Simulation summary

| formula | symmetry | case | theory | remark | result |
|---|---|---|---|---|---|
| the reaction OCCHCO* → CHCO* + CO* on Rh(100) | - | - | harmonic transition-state theory on optB88-vdW//rev-vdW-DF2 | the same calculation in rev-vdW-DF2 missed its lab check on barriers | log10 of the forward rate constant in s⁻¹ (200 °C) 11.1; log10 of the forward rate constant in s⁻¹ (300 °C) 11.6; log10 of the forward rate constant in s⁻¹ (400 °C) 11.9; log10 of the backward rate constant in s⁻¹ (300 °C, per site at unit coverages) 1.2 |
| amorphous gallium zinc oxide with an atomic Ga:Zn ratio of 1:1 | - | O atom (bonded to 3 Zn; 3.30 Å from the defect) at an O vacancy holding two H (charge +2; as one H on metal and a hydroxyl; the missing O was bonded to 1 Ga and 2 Zn; nearest metals Ga at 1.7 Å, Zn at 2.1 Å, Zn at 2.1 Å, Zn at 2.9 Å and Zn at 3.8 Å) | r2SCAN meta-GGA | such values missed their lab check; a learned potential made the glass | quadrupole coupling C_Q of ¹⁷O 5.64 MHz; field-gradient asymmetry η 0.52 |
| aqueous In–N oxidation reaction between Br2 and the InCl2(H2O)–NH2 molecular cluster model of InN | - | reactants plus 3 explicit H2O, etchant conc. 1 M, multistep oxidative route | ωB97M-V/SMD//B3LYP-D4 | this method missed its lab check; no saddle was found, so a constrained structure stands in for it; includes the metal's uptake of water; the metal may hold too few waters | Gibbs energy of the first transition state relative to the separated reactants (N-Br forms, 25 °C) 69.8 kJ/mol; Gibbs energy of the second transition state relative to the separated reactants (Br-Br breaks, 25 °C) 6.9 kJ/mol |
| bare Cu(100) | - | C atom (in C2H6Al; bonded to 3 H and Al, and to Cu of the surface) of the adsorbed product of the step AlMe3 → AlMe2* + Me*, coverage 0.99 per nm² | r²SCAN+rVV10 | the product may have lower forms | bond length C-H 1.10 Å; bond length C-Al 2.03 Å; bond length C-Cu (to the surface) 2.38 Å; height above the adsorbate-free surface's top heavy atom 2.5 Å |
| V_Ga near the Al2O3/In0.5Ga0.5As(001) interface with As termination | - | 2.4 Å from interface 1 toward the In0.5Ga0.5As bulk, top As-terminated (001) In0.5Ga0.5As/Al2O3 boundary, bonds to 4 As | HSE06 hybrid DFT | one site in one model; one charge is only metastable; includes a wider rearrangement of the stack; not converged with the cell's size; this method missed its lab check | transition level above valence band of In0.5Ga0.5As (-1/-3) 0.77 eV; transition level below conduction band of In0.5Ga0.5As (-1/-3) -0.25 eV; transition level above valence band of amorphous Al2O3 (-1/-3) 4.84 eV; transition level below conduction band of amorphous Al2O3 (-1/-3) 0.60 eV |
| amorphous indium gallium oxide with an atomic In:Ga ratio of 1:2 | - | O atom (bonded to 1 In and 3 Ga; 2.74 Å from the defect) at an O vacancy holding one H (charge +1; as H on metal; the missing O was bonded to 1 In and 2 Ga; nearest metals Ga at 1.9 Å, In at 2.3 Å, Ga at 2.5 Å, Ga at 2.8 Å and Ga at 3.5 Å) | r2SCAN meta-GGA | such values missed their lab check; a learned potential made the glass | quadrupole coupling C_Q of ¹⁷O 1.82 MHz; field-gradient asymmetry η 0.31 |
| RhAl intermetallic | Pm-3m | free-standing (111) nanofilm (thickness 0.43 nm), 5 atomic layers, Al-terminated on both sides, T = 300 K, transport along [10-1] | PBEsol + non-self-consistent spin-orbit coupling on rescaled r²SCAN geometries | not checked against measurements | ballistic conductance per width 3.23 G₀/nm; ballistic conductance per cross-sectional area 0.584 ×10¹⁵ S/m²; ratio to the bulk's ballistic conductance per area 1.39; ratio to the bulk's conductivity (at the same constant relaxation time) 0.789 |
| cubic BAs | F-43m | Cu on B's site, net spin 1 μB at charge -1 and 0 μB at charge -2 | DD-r²SCAN | such values missed their lab check | vertical emission energy if radiative (electron capture at charge -1) 0.76 eV; vertical photoionization energy (electron release from charge -2) 0.97 eV; vertical emission energy if radiative (hole capture at charge -2) 0.91 eV; vertical photoionization energy (hole release from charge -1) 1.12 eV |
| *Al(C2H5)3Cl + *NiCl → *Al(C2H5)2Cl + *Ni(C2H5)Cl on Al-terminated NiAl(100) | - | - | harmonic transition-state theory on RPBE//rev-vdW-DF2 | the saddle is only one stage's, and another may be higher; DFT didn't follow the whole path | log10 of the forward rate constant in s⁻¹ (200 °C, per site at unit coverages) 4.4; log10 of the forward rate constant in s⁻¹ (300 °C, per site at unit coverages) 5.8; log10 of the forward rate constant in s⁻¹ (400 °C, per site at unit coverages) 6.8; log10 of the backward rate constant in s⁻¹ (300 °C, per site at unit coverages) 1.5 |
| alpha-cristobalite SiO2 (101) surface carrying 4.9 × 10¹⁴ single silanols/cm² | - | band of the O-H stretch of OH bonded to Si (one mode per cell) at the reacting site before the step Mg-O-H* + HfCl4 → Mg-O-HfCl3* + HCl (earlier: MgCp2 binds at O-H and loses Cp as CpH, then H2O replaces the grafted group's Cp with OH, releasing CpH), simulation cell of 1.6 nm² | r²SCAN+rVV10 | such values missed their lab check in r2SCAN+rVV10; other bonds also changed, which the equation doesn't show | harmonic wavenumber 3777 cm-1; anharmonic wavenumber (Morse estimate) 3588 cm-1; harmonic wavenumber with D in place of H 2750 cm-1 |
| bare InP(110) | - | band of the symmetric C-H stretch of CH3 bonded to N (one mode per cell) at the reacting site after the step SiMe3(NMe2) → SiMe3* + NMe2*, 1.5 nm² cell | DFT (PBEsol) | the product may have lower forms | mean length of the stretching bonds 1.116 Å |
| amorphous indium gallium oxide with an atomic In:Ga ratio of 1:5 | - | Ga atom (neighbours O at 1.87, 1.90, 1.96 and 1.98 Å; H at 1.61 Å; nearest metal Ga at 2.75 Å; 1.61 Å from the defect) at an O vacancy with two H 3.9 and 4.1 Å away (charge 0; as two H on metals; the missing O was bonded to 3 Ga; the metals nearest to the vacant site are Ga at 2.1 Å, Ga at 2.1 Å, Ga at 2.8 Å, Ga at 2.9 Å and Ga at 2.9 Å) | HSE06 on r²SCAN geometries | such values missed their lab check; a learned potential made the glass; includes a lasting rearrangement of the glass | quadrupole coupling C_Q of ⁷¹Ga -27.1 MHz; field-gradient asymmetry η 0.50 |
| monoclinic (P21/c) Hf0.25Zr0.75O2 with Si on 3.12% of the cation sites | - | stress-free, one quasi-random Zr24Hf7SiO64 cell | HSE06 on r²SCAN+rVV10 geometries | not checked against measurements | computed band gap (counting any defect levels) 5.27 eV |
| breaking of the Si-B bond in SiH2(OH)-BH3⁻ by NH2O⁻ in aqueous solution, with the anion as a cluster model of boron-doped silicon | - | reactants plus 3 explicit H2O, etchant conc. 1 M, direct non-adduct route | PBE0-D3(BJ)/SMD//B3LYP-D4 | this method missed its lab check; the change with temperature is unreliable; continuum solvation is poor at so high a charge | log10 of the Eyring rate per bond in s⁻¹ (80 °C, 1 mol/L of etchant) -6.0 |
| the reaction CoH(PF3)4* → Co(PF3)4* + H* on Si-terminated CoSi2(111) precovered with 6.1 Co per nm² | - | 1.49 nm² cell | rev-vdW-DF2 | this method missed its lab check on clean surfaces' barriers; an adsorbed state may be short-lived; the barrier may be far too high, as the path may not begin at the reactant's lowest pose; the program warned about an electronic state; only an estimate, as no saddle converged | activation barrier from the adsorbed reactant 0.30 eV |
| the aqueous cleavage of the Al-O bond of Al(OH)F(H2O)-OAl(OH)2(H2O) (a cluster model of Al2O3) by HF2⁻ | - | 3 further explicit waters, etchant at 1 mol/L, a path on which the metal first binds the new group | ωB97M-V/C-PCM//B3LYP-D4 | this method missed its lab check; includes the metal's uptake of water; the metal may hold too few waters; forms with a further bridge, which can be much lower, were left out | Gibbs energy of the product complex relative to the separated reactants (25 °C) -92.9 kJ/mol |
| the reaction Ti(CH3)2* → Ti(CH3)* + CH3* on Si/Ti-terminated C54-TiSi2(131) (axes a < b < c) | - | - | harmonic transition-state theory on r²SCAN+rVV10//rev-vdW-DF2 | the same calculation in rev-vdW-DF2 missed its lab check on barriers; the surface itself rearranges; no saddle was found on the path | log10 of the forward rate constant in s⁻¹ (200 °C) 2.8; log10 of the forward rate constant in s⁻¹ (300 °C) 4.8; log10 of the forward rate constant in s⁻¹ (400 °C) 6.2; log10 of the backward rate constant in s⁻¹ (300 °C, per site at unit coverages) 13.0 |
| Ge(100)-(2×1), with one OH and one H on each dimer, and every OH on the same side of the row | - | Sn atom (in C6H18N3Sn; bonded to 3 N, and to O of the surface) of the adsorbed product of the step O-H* + Sn(NMe2)4 → O-Sn(NMe2)3* + HNMe2, coverage 0.78 per nm² | HSE06 ΔSCF on r²SCAN+rVV10 geometries | not checked against measurements; the product may have lower forms; less sure, as electrons probably drifted into a level that the hole pulls down | core-level Sn 3d5/2 binding-energy shift (relative to Sn bonded to 4 N in gaseous Sn(NMe2)4) -0.28 eV |
| amorphous InGaZnO_x (In/Ga/Zn molar ratio 4/2/3) | - | Ga atom (bonded to 5 O; 3.76 Å from the defect) at an O vacancy holding one H (charge -1; as H on metal; the missing O was bonded to 2 In and 1 Ga; nearest metals In at 1.8 Å, In at 1.8 Å, Ga at 2.1 Å, In at 3.1 Å and Ga at 3.2 Å) | HSE06 on r²SCAN geometries | such values missed their lab check; a learned potential made the glass; it may ionize in a larger cell; metals trap two of the electrons, and in HSE06 such forms are almost never as stable as charge +1 | quadrupole coupling C_Q of ⁷¹Ga -18.7 MHz |
| rhombohedral LaAlO3 | R-3c | Co on Al's site, net spin 0 μB at charge 0 and 1 μB at charge -1, in a metastable form at charge -1 | HSE06 hybrid DFT | a lower electronic state was found; such values missed their lab check | emission width at 0 K (electron capture at charge 0) 0.65 eV; emission width at 0 K (hole capture at charge -1) 0.61 eV |
| HfZrO4 (hafnium zirconium oxide) | Pc | Si–Sr defect pair (Si_Hf–Sr_Hf), polar orthorhombic phase, Hf and Zr in alternate (001) planes, charge -1, spin 1/2, about C1 symmetry, nucleus: Sr with 8 O at 2.35 to 2.93 Å, part of the defect, 4.54 Å from the atom with the most spin | HSE06 hybrid DFT | this charge is never the stable one; the isotropic part lacks core polarization | isotropic ⁸⁷Sr hyperfine coupling a -4.40 MHz; axial ⁸⁷Sr hyperfine coupling b (A∥ = a + 2b) -1.28 MHz |
| amorphous In-Zn oxide (In:Zn = 1:1) | - | O atom (bonded to 2 In and 2 Zn at 1.96 to 2.19 Å), defect-free, quenched sample 7 | HSE06 on r²SCAN geometries | such values missed their lab check; a learned potential made the glass | quadrupole coupling C_Q of ¹⁷O -2.62 MHz |
| diffusion of the pair of substitutional Cu and a vacancy on Si sites along the coincidence interface of tetragonal WSi2(110) with Ti-terminated TiN(111) | - | 4:9 supercell match, relative rotation 0.2°, with the strain (1.2% and 0.4%) applied to TiN | RPBE | the same calculation in r2SCAN missed its lab check; an idealized interface | migration barrier (along [-111]) 1.68 eV; migration barrier (in the plane, perpendicular to [-111]) 1.68 eV; migration barrier in the easiest direction minus the bulk's 1.13 eV; migration barrier in the easiest direction minus the bulk's, plus the segregation energy 0.66 eV |
| bare Re(0001) surface | - | ordered monolayer of the amine C4H11N (R-NH2 → RNH2*, R = butyl), 1-molecule cell, 5.08 molecules/nm² | optB88-vdW on rev-vdW-DF2 geometries | not checked against measurements; noisy by about 0.05 eV | work function of the uncoated surface 5.25 eV |
| GaAs (gallium arsenide) | F-43m | As-site C at the As-core Frank partial dislocation of vacancy character, (111) stacking fault bounded by a 1/3⟨111⟩ partial running along ⟨110⟩, minimum-energy core found, linear defect density 1 per 16.0 Å | r2SCAN meta-GGA | this method missed its lab check in Si; includes the potential of a charged line, which depends on the cell | binding energy to the dislocation (positive if they attract, Fermi level 0.09 eV above the valence band) 1.08 eV; binding energy to the dislocation (positive if they attract, Fermi level 0.85 eV above the valence band) 0.55 eV |
| near-surface C diffusion into the Al-terminated Al3Ti(110) slab | - | 1.4 C atoms per nm², from the lowest-energy adsorption site to the lowest-energy subsurface site at depth ≤ 2.15 Å | rev-vdW-DF2 + harmonic transition-state theory | not checked against measurements | log10 of the rate constant in s⁻¹ (200 °C) 8.4; log10 of the rate constant in s⁻¹ (300 °C) 9.2; log10 of the rate constant in s⁻¹ (400 °C) 9.8 |
| reaction Pt(CH2CHCH2)2* → Pt(CH2CHCH2)* + CH2CHCH2* on Si-terminated PtSi(011) (axes b < a < c) precovered with 3.8 CH2CHCH2 per nm² | - | A = 1.58 nm² | optB88-vdW//rev-vdW-DF2 | the same calculation in rev-vdW-DF2 missed its lab check on clean surfaces' barriers; the layer rearranges into a higher form than its reference, and a lower one may exist; any barrier to entering the layer is left out; no saddle, and the path may rise further | energy of the proposed path's top relative to the gas-phase reactant -2.45 eV |
| hydroxylated monoclinic HfO2(001) surface (7.6 bridging OH/nm²) | - | surface Hf atom (bonded to 6 O, and to F of the adsorbate; 1.2 Å below the adsorbate-free surface's top heavy atom) beside intact adsorbed SiF4, θ = 0.95 nm⁻² | PBEsol ΔSCF on r²SCAN+rVV10 geometries | its lab check passed, but had no case like this; its calibration, in a metal, may not carry over; less sure for a transition metal in a compound | core-level Hf 4f7/2 binding energy (from the vacuum level of the adsorbate-free surface, calibrated to one measured line) 21.35 eV |
| interstitial oxygen close to the interface of o-Hf0.5Zr0.5O2(100) with amorphous SiO2 | - | 1.6 Å into the orthorhombic Hf0.5Zr0.5O2 from interface 2, bonded to 2 Hf + 1 O + 1 Zr at charge +2, bonded to 1 Hf + 2 Zr at charge -2 | HSE06 hybrid DFT | one site in one model; its depth differs with its charge; this method missed its lab check | effective correlation energy U (charge +1) 0.35 eV |
| Si vacancy near the nitrided SiO2/4H-SiC interfaces on both polar faces | - | 1.3 Å into the 4H-SiC from interface 2, the C face, (000-1), of 4H-SiC against nitrided SiO2, at a site bonded to 2 C + 2 N | HSE06 hybrid DFT | one site in one model | net spin moment (charge state -1) 1 μB; shortest distance across the vacancy, N-C (charge state -1) 1.45 Å; largest Hirshfeld spin of one atom, on C (charge state -1) 0.47 μB |
| step C2H5* → CH3* + CH2* on the (001) surface of η2-CuAl (b < c < a) with Al/Cu termination | - | - | harmonic transition-state theory on rev-vdW-DF2 | this method missed its lab check on barriers | log10 of the forward rate constant in s⁻¹ (200 °C) -11.0; log10 of the forward rate constant in s⁻¹ (300 °C) -6.8; log10 of the forward rate constant in s⁻¹ (400 °C) -3.9; log10 of the backward rate constant in s⁻¹ (300 °C, per site at unit coverages) -7.4 |
| baddeleyite (ZrO2) | - | Mn dopant on a Zr site (Mn_Zr), charge -1, spin 2, about C1 symmetry, nucleus: Mn with 6 O at 1.89 to 2.28 Å, part of the defect and with the most spin | DD-PBE0 on HSE06 geometries | not checked against measurements | quadrupole coupling eQVzz/h of ⁵⁵Mn -45.3 MHz |